DFT results

## Be2SeS (I-42d), holes
HSE06+SOC results
Seebeck coefficient at 900 K (doping 1e+18 per cm³): 695 μV/K
Seebeck coefficient at 900 K (doping 1e+19 per cm³): 498 μV/K
Seebeck coefficient at 900 K (doping 1e+20 per cm³): 305 μV/K
Seebeck coefficient at 900 K (doping 1e+21 per cm³): 143 μV/K

## CsP7 (#57), T/K = 300
r2SCAN+rVV10 results
median speed (heat carriers along the best direction): 1.3 km/s
median lifetime (heat carriers along the best direction): 4.1 ps